First-principles data

## the reaction SiH4* → SiH3* + H* on Mo(321) precovered with 5.4 Si per nm², 1.11 nm² cell
rev-vdW-DF2 results
remark: this method missed its lab check on clean surfaces' barriers; an adsorbed state may be short-lived
reverse activation barrier from the separately adsorbed products: 0.98 eV